Q: What does r2SCAN + a Boltzmann size-effect model give for Al$_3$Ir intermetallic (space group P6$_3$/mmc) (single-crystalline, (10$\bar{1}$1) top surface, in-plane current with I ⟂ [$\bar{1}$2$\bar{1}$0], specularity parameter p = 0 at all surfaces) (remark: not checked against measurements; its bulk resistivity comes from a calculation that missed its lab check; the lattice has imaginary phonons at 295 K in one or more functionals)?
A: The 295 K resistivity of a square nanowire, 5 nm × 5 nm cross-section is 98.5 μΩ cm, the 295 K resistivity of a square nanowire, 10 nm × 10 nm cross-section is 69.1 μΩ cm and the 295 K resistivity of a square nanowire, 20 nm × 20 nm cross-section is 51.3 μΩ cm.

Task: estimate the r2SCAN + a Boltzmann size-effect model result for ReBe2 (space group P63/mmc) ((10-10) top surface, current in that plane and perpendicular to [-12-10], single crystal with fully diffuse surfaces) (remark: not checked against measurements; its bulk resistivity comes from a calculation that missed its lab check).
Answer: 295 K resistivity of a square nanowire, 5 nm × 5 nm cross-section 22.9 μΩ cm, 295 K resistivity of a square nanowire, 10 nm × 10 nm cross-section 17.2 μΩ cm and 295 K resistivity of a square nanowire, 20 nm × 20 nm cross-section 14.2 μΩ cm

Task: estimate the r2SCAN + a Boltzmann size-effect model result for purple plague (AuAl2) (space group Fm-3m) ((110) top surface, current along [1-10], single crystal with fully diffuse surfaces) (remark: not checked against measurements; its bulk resistivity comes from a calculation that missed its lab check).
Answer: 295 K resistivity of a square nanowire, 5 nm × 5 nm cross-section 28.2 μΩ cm, 295 K resistivity of a square nanowire, 10 nm × 10 nm cross-section 16.8 μΩ cm and 295 K resistivity of a square nanowire, 20 nm × 20 nm cross-section 11.1 μΩ cm

Q: What does r2SCAN + a Boltzmann size-effect model give for NiAs-type IrSn (J ∥ [$\bar{1}$2$\bar{1}$0] on (10$\bar{1}$1), single crystal, Fuchs-Sondheimer-type diffuse surfaces with p = 0) (remark: not checked against measurements; its bulk resistivity comes from a calculation that missed its lab check)?
A: The 295 K resistivity of a square nanowire, 5 nm × 5 nm cross-section is 29.3 μΩ cm, the 295 K resistivity of a square nanowire, 10 nm × 10 nm cross-section is 18.3 μΩ cm and the 295 K resistivity of a square nanowire, 20 nm × 20 nm cross-section is 12.8 μΩ cm.

Q: What does r2SCAN + a Boltzmann size-effect model give for tetragonal W$_5$Si$_3$ (single-crystalline, (001) top surface, in-plane current with I ⟂ [100], specularity parameter p = 0 at all surfaces) (remark: not checked against measurements; its bulk resistivity comes from a calculation that missed its lab check)?
A: The 295 K resistivity of a square nanowire, 5 nm × 5 nm cross-section is 75.2 μΩ cm, the 295 K resistivity of a square nanowire, 10 nm × 10 nm cross-section is 59.2 μΩ cm and the 295 K resistivity of a square nanowire, 20 nm × 20 nm cross-section is 51.6 μΩ cm.

Q: What does r2SCAN + a Boltzmann size-effect model give for LiPtGa$_2$ intermetallic (space group Fm$\bar{3}$m) (single-crystalline, (001) top surface, in-plane current with I ⟂ [110], specularity parameter p = 0 at all surfaces) (remark: not checked against measurements; its bulk resistivity comes from a calculation that missed its lab check)?
A: The 295 K resistivity of a square nanowire, 5 nm × 5 nm cross-section is 33.9 μΩ cm, the 295 K resistivity of a square nanowire, 10 nm × 10 nm cross-section is 21.7 μΩ cm and the 295 K resistivity of a square nanowire, 20 nm × 20 nm cross-section is 15.8 μΩ cm.

Q: What does PBEsol + a Boltzmann size-effect model give for rhenium carbide (Re$_2$C) (space group P6$_3$/mmc) (single-crystalline, specularity parameter p = 0, average over crystal orientations) (remark: not checked against measurements; its bulk resistivity comes from a calculation that missed its lab check)?
A: The 295 K resistivity of a square nanowire, 5 nm × 5 nm cross-section is 34.0 μΩ cm, the 295 K resistivity of a square nanowire, 10 nm × 10 nm cross-section is 21.0 μΩ cm, the 295 K resistivity of a square nanowire, 20 nm × 20 nm cross-section is 14.4 μΩ cm and the 295 K resistivity of a square nanowire, 50 nm × 50 nm cross-section is 10.5 μΩ cm.

Task: estimate the r2SCAN + a Boltzmann size-effect model result for Ti2InC (space group P63/mmc) ((0001) top surface, current along [11-20], single crystal with fully diffuse surfaces) (remark: not checked against measurements; its bulk resistivity comes from a calculation that missed its lab check).
Answer: 295 K resistivity of a square nanowire, 5 nm × 5 nm cross-section 33.9 μΩ cm, 295 K resistivity of a square nanowire, 10 nm × 10 nm cross-section 21.1 μΩ cm and 295 K resistivity of a square nanowire, 20 nm × 20 nm cross-section 14.6 μΩ cm

Task: estimate the r2SCAN + a Boltzmann size-effect model result for Ni$_2$In$_3$ intermetallic (space group P$\bar{3}$m1) (J ∥ [$\bar{1}$2$\bar{1}$0] on (10$\bar{1}$1), single crystal, Fuchs-Sondheimer-type diffuse surfaces with p = 0) (remark: not checked against measurements; its bulk resistivity comes from a calculation that missed its lab check).
Answer: 295 K resistivity of a square nanowire, 5 nm × 5 nm cross-section 31.1 μΩ cm, 295 K resistivity of a square nanowire, 10 nm × 10 nm cross-section 18.7 μΩ cm and 295 K resistivity of a square nanowire, 20 nm × 20 nm cross-section 12.3 μΩ cm

Q: What does r2SCAN + a Boltzmann size-effect model give for molybdenum cobalt boride (Mo$_2$CoB$_2$) (space group Immm) (single-crystalline, (111) top surface, in-plane current with I ⟂ [1$\bar{1}$0], specularity parameter p = 0 at all surfaces) (remark: not checked against measurements; its bulk resistivity comes from a calculation that missed its lab check)?
A: The 295 K resistivity of a square nanowire, 5 nm × 5 nm cross-section is 54.6 μΩ cm, the 295 K resistivity of a square nanowire, 10 nm × 10 nm cross-section is 39.7 μΩ cm and the 295 K resistivity of a square nanowire, 20 nm × 20 nm cross-section is 32.5 μΩ cm.

Task: estimate the r2SCAN + a Boltzmann size-effect model result for FeB-type TiSi (space group Pnma) (single-crystalline, (010) top surface, in-plane current with I ⟂ [001], specularity parameter p = 0 at all surfaces) (remark: not checked against measurements; its bulk resistivity comes from a calculation that missed its lab check).
Answer: 295 K resistivity of a square nanowire, 5 nm × 5 nm cross-section 84.7 μΩ cm, 295 K resistivity of a square nanowire, 10 nm × 10 nm cross-section 52.6 μΩ cm and 295 K resistivity of a square nanowire, 20 nm × 20 nm cross-section 36.2 μΩ cm

Q: What does r2SCAN + a Boltzmann size-effect model give for CuAuSn intermetallic (space group I4/mmm) (single-crystalline, (001) top surface, in-plane current with I ⟂ [100], specularity parameter p = 0 at all surfaces) (remark: not checked against measurements; its bulk resistivity comes from a calculation that missed its lab check)?
A: The 295 K resistivity of a square nanowire, 5 nm × 5 nm cross-section is 28.4 μΩ cm, the 295 K resistivity of a square nanowire, 10 nm × 10 nm cross-section is 18.5 μΩ cm and the 295 K resistivity of a square nanowire, 20 nm × 20 nm cross-section is 13.5 μΩ cm.

Task: estimate the PBEsol + a Boltzmann size-effect model result for hcp Re (space group P63/mmc) ((10-10) top surface, current along [-12-10], single crystal with fully diffuse surfaces) (remark: not checked against measurements; the lattice has imaginary phonons at 295 K in one or more functionals).
Answer: 295 K resistivity of a square nanowire, 5 nm × 5 nm cross-section 29.4 μΩ cm, 295 K resistivity of a square nanowire, 10 nm × 10 nm cross-section 21.5 μΩ cm and 295 K resistivity of a square nanowire, 20 nm × 20 nm cross-section 17.6 μΩ cm

Task: estimate the r2SCAN + SOC + a Boltzmann size-effect model result for antifluorite Ir$_2$P (single-crystalline, specularity parameter p = 0, average over crystal orientations) (remark: not checked against measurements; its bulk resistivity comes from a calculation that missed its lab check; the lattice has imaginary phonons at 295 K in one or more functionals).
Answer: 295 K resistivity of a square nanowire, 5 nm × 5 nm cross-section 23.3 μΩ cm, 295 K resistivity of a square nanowire, 10 nm × 10 nm cross-section 14.2 μΩ cm, 295 K resistivity of a square nanowire, 20 nm × 20 nm cross-section 9.47 μΩ cm and 295 K resistivity of a square nanowire, 50 nm × 50 nm cross-section 6.64 μΩ cm

Q: What does r2SCAN + a Boltzmann size-effect model give for Nb$_3$Be$_2$ intermetallic (space group P4/mbm) (J ∥ [010] on (101), single crystal, Fuchs-Sondheimer-type diffuse surfaces with p = 0) (remark: not checked against measurements; its bulk resistivity comes from a calculation that missed its lab check)?
A: The 295 K resistivity of a square nanowire, 5 nm × 5 nm cross-section is 72.3 μΩ cm, the 295 K resistivity of a square nanowire, 10 nm × 10 nm cross-section is 59.6 μΩ cm and the 295 K resistivity of a square nanowire, 20 nm × 20 nm cross-section is 53.6 μΩ cm.

Q: What does r2SCAN + a Boltzmann size-effect model give for Pt$_7$Cu intermetallic (space group Fm$\bar{3}$m) (single-crystalline, (001) top surface, in-plane current with I ⟂ [110], specularity parameter p = 0 at all surfaces) (remark: not checked against measurements; its bulk resistivity comes from a calculation that missed its lab check)?
A: The 295 K resistivity of a square nanowire, 5 nm × 5 nm cross-section is 17.7 μΩ cm, the 295 K resistivity of a square nanowire, 10 nm × 10 nm cross-section is 14.1 μΩ cm and the 295 K resistivity of a square nanowire, 20 nm × 20 nm cross-section is 12.0 μΩ cm.

Task: estimate the r2SCAN + a Boltzmann size-effect model result for SrCu2Ga (space group R-3m) ((0001) top surface, current along [11-20], single crystal with fully diffuse surfaces) (remark: not checked against measurements; its bulk resistivity comes from a calculation that missed its lab check).
Answer: 295 K resistivity of a square nanowire, 5 nm × 5 nm cross-section 24.7 μΩ cm, 295 K resistivity of a square nanowire, 10 nm × 10 nm cross-section 17.0 μΩ cm and 295 K resistivity of a square nanowire, 20 nm × 20 nm cross-section 13.2 μΩ cm

Task: estimate the r2SCAN + a Boltzmann size-effect model result for ZrAu$_3$ intermetallic (space group Pmmn) ((110) top surface, in-plane current perpendicular to [001], single crystal, fully diffuse surfaces, setting with a < b) (remark: not checked against measurements; its bulk resistivity comes from a calculation that missed its lab check).
Answer: 295 K resistivity of a square nanowire, 5 nm × 5 nm cross-section 42.0 μΩ cm, 295 K resistivity of a square nanowire, 10 nm × 10 nm cross-section 33.1 μΩ cm and 295 K resistivity of a square nanowire, 20 nm × 20 nm cross-section 28.8 μΩ cm

Q: What does r2SCAN + a Boltzmann size-effect model give for YMgCu4 (space group F-43m) ((110) top surface, current along [1-10], single crystal with fully diffuse surfaces) (remark: not checked against measurements; its bulk resistivity comes from a calculation that missed its lab check)?
A: The 295 K resistivity of a square nanowire, 5 nm × 5 nm cross-section is 37.3 μΩ cm, the 295 K resistivity of a square nanowire, 10 nm × 10 nm cross-section is 25.1 μΩ cm and the 295 K resistivity of a square nanowire, 20 nm × 20 nm cross-section is 19.1 μΩ cm.

Task: estimate the RPBE + a Boltzmann size-effect model result for NbAu$_2$ intermetallic (space group P6/mmm) (single-crystalline, specularity parameter p = 0, average over crystal orientations) (remark: not checked against measurements; its bulk resistivity comes from a calculation that missed its lab check; the lattice has imaginary phonons at 295 K in one or more functionals).
Answer: 295 K resistivity of a square nanowire, 5 nm × 5 nm cross-section 75.8 μΩ cm, 295 K resistivity of a square nanowire, 10 nm × 10 nm cross-section 50.7 μΩ cm, 295 K resistivity of a square nanowire, 20 nm × 20 nm cross-section 38.1 μΩ cm and 295 K resistivity of a square nanowire, 50 nm × 50 nm cross-section 30.9 μΩ cm

Q: What does RPBE + a Boltzmann size-effect model give for L10 CuAu (space group P4/mmm) ((100) top surface, current along [010], single crystal with fully diffuse surfaces) (remark: not checked against measurements; its bulk resistivity comes from a calculation that missed its lab check; the lattice has imaginary phonons at 295 K in one or more functionals)?
A: The 295 K resistivity of a square nanowire, 5 nm × 5 nm cross-section is 17.2 μΩ cm, the 295 K resistivity of a square nanowire, 10 nm × 10 nm cross-section is 10.8 μΩ cm and the 295 K resistivity of a square nanowire, 20 nm × 20 nm cross-section is 7.31 μΩ cm.

Task: estimate the r2SCAN + a Boltzmann size-effect model result for B2 RuGa (J ∥ [100] on (001), single crystal, Fuchs-Sondheimer-type diffuse surfaces with p = 0) (remark: not checked against measurements; its bulk resistivity comes from a calculation that missed its lab check).
Answer: 295 K resistivity of a square nanowire, 5 nm × 5 nm cross-section 19.6 μΩ cm, 295 K resistivity of a square nanowire, 10 nm × 10 nm cross-section 14.8 μΩ cm and 295 K resistivity of a square nanowire, 20 nm × 20 nm cross-section 12.4 μΩ cm

Task: estimate the r2SCAN + a Boltzmann size-effect model result for CaCu$_5$ intermetallic (space group P6/mmm) (single-crystalline, (0001) top surface, in-plane current with I ⟂ [11$\bar{2}$0], specularity parameter p = 0 at all surfaces) (remark: not checked against measurements; its bulk resistivity comes from a calculation that missed its lab check).
Answer: 295 K resistivity of a square nanowire, 5 nm × 5 nm cross-section 31.0 μΩ cm, 295 K resistivity of a square nanowire, 10 nm × 10 nm cross-section 19.4 μΩ cm and 295 K resistivity of a square nanowire, 20 nm × 20 nm cross-section 13.2 μΩ cm

Q: What does r2SCAN + a Boltzmann size-effect model give for beta-MoB (space group Cmcm) ((101) top surface, current in that plane and perpendicular to [10-1], single crystal with fully diffuse surfaces) (remark: not checked against measurements; its bulk resistivity comes from a calculation that missed its lab check)?
A: The 295 K resistivity of a square nanowire, 5 nm × 5 nm cross-section is 29.4 μΩ cm, the 295 K resistivity of a square nanowire, 10 nm × 10 nm cross-section is 20.6 μΩ cm and the 295 K resistivity of a square nanowire, 20 nm × 20 nm cross-section is 16.3 μΩ cm.